DFT results

crystal  symmetry  system  experimental value  theory  remark  result
Zn2SeTe  P-6m2  -  -  MACE-MPA-0 (machine-learned potential)  -  K0 62 GPa
Sc2YAlO6  P-6m2  -  -  MACE-MPA-0 (machine-learned potential)  -  average volume per atom 12.6 Å³ per atom
WGeO4  Pnna  +1% (010) biaxial strain, out-of-plane dimension fixed  -  r²SCAN  doubtful  directionally averaged hole effective mass (harmonic mean) 3.464 m_e
GeAs2S2Te2  Imm2  at 3 GPa  -  r²SCAN  -  distance from germanium to the furthest atom in its first coordination sphere 2.226 Å; volumetric change -6.364 %
HfZrGe2Se8  C222  -  -  r²SCAN  -  density ρ 5.263 g/cm3; average nearest-neighbor distance ⟨dNN⟩ 2.553 Å; a 7.310 Å; b-axis length 12.36 Å; cell length c 7.310 Å; avg. NN distance at the Ge site (6 neighbors) 2.579 Å
InGa7Se8  P3m1  -  -  PET-OMAD-S+D3(BJ) (machine-learned potential)  -  heat of formation -0.49 eV atom⁻¹
B2 TiZn  Pm-3m  -  -  LDA  -  K0 140 GPa
Cr4HfVC4  C2/m  -  -  PET-OMat-S (machine-learned potential)  -  heat of formation -0.24 eV atom⁻¹
InGa2AlO6  R3  -  -  WC  -  average electron effective mass 0.24 m_e
perovskite LaScO3  -  under uniaxial strain of +3% in the [100] direction  -  MACE-MPA-0 (machine-learned potential)  -  E_strain 6.687 meV atom⁻¹; σ (uniaxial, tension positive) 5.361 GPa
wurtzite AlP  -  lattice parameters set to GaP values  -  GGA-PBE  -  average nearest-neighbor distance ⟨dNN⟩ 2.380 Å; avg. NN distance at the Al site (4 neighbors) 2.383 Å
LaYHf2O7  Imma  (100) in-plane biaxial strain of +0.5%  -  SevenNet-l3i5 (machine-learned potential)  -  average volume per atom 13.9 Å³ per atom
PtNiSi2  Pmn21  on the lattice of PtPdSi2  -  LDA (VWN)  -  DOS within ~0.2 eV of EF 0.327 states/eV per atom
Sr2NbZrO6  P4/mmm  -  -  PW91  -  calculated energy gap 0.00 eV
ZnS  P63mc  -  ZnS (phase not stated): electron mass = 0.28 m_e (300 K)  GGA-PBEsol  -  average electron effective mass 0.17 m_e
Pb4SnSe5  I4/mmm  +2% biaxial strain in the (001) plane, other dimensions held  -  HSE06  -  calculated energy gap 0.62 eV
MoCrC2S2  P2/m  -  -  GGA-PBEsol  -  avg. NN distance at the S site (12 neighbors) 2.748 Å
AuAlO2  R-3m  -  -  PBEsol+U+D3  -  modulus of rigidity (Hill average) 60.06 GPa; Young's modulus (Voigt–Reuss–Hill average) 163.5 GPa; elastic stiffness c11 341.0 GPa; elastic stiffness c12 100.8 GPa; elastic stiffness c13 96.70 GPa
Sb2As2Se3Te3  Pm  -  -  LDA  -  average volume per atom 27.6 Å³ per atom
matlockite-type BaFCl  -  (001) in-plane biaxial strain of +2.4%  -  GGA-PBE  without LO-TO splitting  highest phonon wavenumber at q = 0 (without LO–TO splitting) 261 1/cm
ZrNi6Ge3Si3  P-6m2  -  -  PET-OMat-S (machine-learned potential)  without LO-TO splitting  highest phonon wavenumber at q = 0 (without LO–TO splitting) 432 1/cm
InPS3  Immm  -  -  mBJ  doubtful  average electron effective mass 1.05 m_e
CrFeB4  P-6m2  +1% uniaxial strain along [1-100]  -  PET-OMat-S (machine-learned potential)  -  E_strain 0.879 meV atom⁻¹; σ (uniaxial, tension positive) 3.528 GPa
Pt3PdSi4  Pmc21  under uniaxial strain of -1.5% in the [100] direction  -  LAK  -  DOS within ~0.4 eV of EF 0.234 states/eV per atom